When an In atom (bonded to 6 O; 3.13 Å from the defect) at interstitial H (charge -1; as a hydroxyl; nearest metals Ga at 2.5 Å, Ga at 2.6 Å, In at 2.9 Å, In at 3.1 Å and Ga at 3.3 Å) in a-In-Ga-O (cation ratio In:Ga = 1:2) is calculated with r2SCAN (remark: such values missed their lab check, which had only other elements; a learned potential made the glass; it may ionize in a larger cell; metals trap two of the electrons, and in HSE06 such forms are almost never as stable as charge +1), the ¹¹⁵In quadrupole coupling C_Q (eQV_zz/h) is 230 MHz and the asymmetry η_Q of the quadrupole coupling tensor is 0.55.

When one impact of a neutral 25 eV Ar atom on GaN(0001) with 75% of a monolayer of Cl, counted per top Ga atom (impinging along the normal, 0.1 Å off the middle of the widest gap between top atoms, lateral distances 0.89 Å to Ga sitting 0.1 Å below the top and 0.96 Å to N sitting 0.7 Å below the top, 0 K slab, depths referenced to the host's top atom (positive below, negative above)) is calculated with r2SCAN molecular dynamics (remark: one trajectory, not a mean), the total kinetic energy of the slab atoms after 1.2 fs is 0.00 eV, the total kinetic energy of the slab atoms after 7.1 fs is 0.00 eV, the total kinetic energy of the slab atoms after 13 fs is 0.01 eV, the total kinetic energy of the slab atoms after 19.1 fs is 0.10 eV, the total kinetic energy of the slab atoms after 25.6 fs is 0.68 eV and the total kinetic energy of the slab atoms after 32.5 fs is 2.05 eV.

We ran HSE06 ΔSCF on r2SCAN+rVV10 geometries on a surface O atom (bonded to Hf, and to Hf of the adsorbate; 0.7 Å above the adsorbate-free surface's top heavy atom) beside the adsorbed product of the step O-H* + (O)2Hf(NMe2)2* → (O)3Hf(NMe2)* + HNMe2 (earlier: Hf(NMe2)4 binds at O-H and loses NMe2 as HNMe2, then the grafted group loses NMe2 as HNMe2 to another O-H) on hydroxylated monoclinic HfO2(001), with 7.6 bridging OH per nm² (coverage 0.95 per nm²) (remark: its lab check passed, but had no case like this; the product may have lower forms) and found that its O 1s binding energy (referenced to the vacuum level of the adsorbate-free surface, calibrated to one measured line) is 534.26 eV and its XPS chemical shift of O 1s from the substrate component is -1.05 eV.

We ran r2SCAN on an O atom (bonded to 2 In and 2 Ga; 2.55 Å from the defect) at interstitial H (charge -1; as a hydroxyl; nearest metals Zn at 2.4 Å, Zn at 2.6 Å, Ga at 2.7 Å, In at 2.7 Å and In at 3.0 Å) in amorphous In-Ga-Zn oxide (In:Ga:Zn = 3:2:1) (remark: such values missed their lab check; a learned potential made the glass; metals trap two of the electrons, and in HSE06 such forms are almost never as stable as charge +1; includes a lasting rearrangement of the glass) and found that its nuclear quadrupole coupling constant C_Q of ¹⁷O is 3.55 MHz and its asymmetry η_Q of the quadrupole coupling tensor is 0.20.

We ran RPBE on Cl migration along the Σ5 (310)[001] symmetric tilt grain boundary in fcc Cu (remark: the same calculation in r2SCAN missed its lab check) and found that its ΔE_seg (reference: most stable solute site in bulk Cu, negative = segregation favored) is -1.15 eV.

We ran r2SCAN+rVV10 on the etch step (*N)SiF3 + HF(g) → *NH + SiF4(g) (HF breaking the last Si-N back bond, with a neighbouring group of the surface as the proton's relay; once the site has reacted with 2 HF) on amorphous Si3N4 substrate covered with NH2 at 4.3 per nm² and NH at 4.3 per nm² (Si site, reactant r(Si-F) = 1.57, 1.58, 1.59 Å and r(Si-N) = 1.68 Å, rupture of the 1.68 Å bond, A_cell = 1.16 nm²) (remark: one patch of a glass that a learned potential made; one site of one small amorphous model; the reference surface relaxed to a lower form; the surface is metastable, as it has a lower form) and found that its HOMO level of the slab before the etch step (E_vac = 0) is -5.09 eV and its slab conduction band minimum (CBM) including surface states, relative to vacuum, before reaction is -0.93 eV.

When a shorted capacitor of tetragonal (P4mm) PbZr0.5Ti0.5O3 (001) between TiC(001) electrodes (16 cation planes thick, ending in (Zr,Ti)O2 below and PbO above, ordered alloy, rock-salt TiC strained to fit the film, abrupt single-domain model) is calculated with LDA on r2SCAN+rVV10 geometries (remark: not checked against measurements; the electrode is strained by up to 7.7%; carriers spilled into the film in r2SCAN+rVV10, so barriers and fields reflect a pinned band edge, not the interface), the interface-averaged electron Schottky barrier in the up-polarized state minus that in the down-polarized state is -0.29 eV.

When Al_Ga+F near the a-SiO2/a-InGaZnO4 interface (model 2) (within non-crystalline InGaZnO4, 2.3 Å from interface no. 1) is calculated with r2SCAN (remark: one site in one model; includes a wider rearrangement of the stack; not checked against measurements), the F dissociation energy to interstitial F 7.0 Å into a-InGaZnO4, E_F at the VBM of a-InGaZnO4 is 0.66 eV.

We ran LDA on perovskite CaTiO3 with 2 In for Ti and 1 O vacancy in 8 formula units (lowest arrangement found, stress-free, space group P1, pseudocubic axes a ≤ b ≤ c) (remark: not checked against measurements; includes local shifts around the defects) and found that its mean Ti polar displacement along the a axis is 0.031 Å, its average polar displacement of Ti along b is 0.050 Å and its c component of the average Ti polar displacement is 0.008 Å.

When Mg on Si's site next to P on Si's site in alpha-quartz SiO2 [P3221] (net spin 1 μB at charge +2 and 0 μB at charge +1) is calculated with HSE06 (remark: it has rearranged away from the named sites; such energies were too low in their lab check), the vertical photoluminescence energy for electron capture at charge +2 is 5.52 eV and the vertical photoionization energy for hole emission from charge state +2 is 2.30 eV.

We ran HSE06-D3(BJ)//r2SCAN+rVV10 on a neutral Sn atom on Si's site in H/3C-SiC(001)-2×1 (1.52 nm² simulation cell) (remark: r2SCAN+rVV10 missed its lab check) and found that its segregation energy from layer 9 to the surface layer, negative if favorable is -1.36 eV, its segregation energy from the ninth to the third atomic layer (between the dimer rows), negative if favourable is -0.19 eV and its energy change on moving the atom from the ninth to the third layer, beneath a dimer row is 0.02 eV.

When the reaction Y* + 3 F* + 3 SiH4(g) → Y vacancy + YH3(g) + 3 SiH3F(g) at a top Y atom (originally bonded to 3 O and 3 F) on Y2O3(111) (bixbyite, Ia-3, fluorinated surface, 3.1 F/nm²) (in-plane supercell area: 1.94 nm2) is calculated with ωB97M-V//r2SCAN+rVV10 (remark: r2SCAN+rVV10 missed its lab check on which materials etch), the ΔE_overall per atom removed is 12.82 eV.

When the reaction C2H5* + H* → C2H6(g) (recombinative desorption) at two top atoms that face each other across a trough (In-C2H5 and Sb-H) on otherwise clean InSb(110) surface (1.80 nm² simulation cell) is calculated with ωB97M-V//r2SCAN+rVV10 (remark: r2SCAN+rVV10 missed its lab check on barriers), the E_a is 1.17 eV and the E_b,rev referenced to the adsorbed products is 2.49 eV.

When the reaction Al(dmap)I2* → AlI2* + dmap* on Al/Cu-terminated θ-CuAl2(101) (dmap: 1-dimethylamino-2-propoxide) is calculated with RPBE//rev-vdW-DF2 (remark: this method puts whole depositions too far uphill), the Δ_rE for separately adsorbed species is -0.01 eV.

When sulfur trapped by the nitrogen vacancy in AlTiN2 [I41/amd] (S, neighbours: 3×Al, 3×Ti, 2×N) is calculated with r2SCAN (remark: not checked against measurements; the small cell strains the interstitial, raising its energy), the interstitial S–vacancy binding energy without zero-point correction (positive = attractive) is 6.42 eV and the interstitial S–vacancy binding energy including zero-point energy (positive = attractive) is 6.42 eV.

We ran LAK on r2SCAN geometries on an In atom (bonded to 6 O; 3.17 Å from the defect) at interstitial H (charge +1; as a hydroxyl; nearest metals In at 2.7 Å, In at 2.7 Å, In at 2.7 Å, In at 3.2 Å and In at 3.2 Å) in amorphous In-Ga-Zn oxide (In:Ga:Zn = 10:1:1) (remark: such values missed their lab check, which had only other elements; a learned potential made the glass; the structure isn't a minimum in HSE06; the sign means little, as η is near 1) and found that its ¹¹⁵In quadrupole coupling C_Q (eQV_zz/h) is 308 MHz.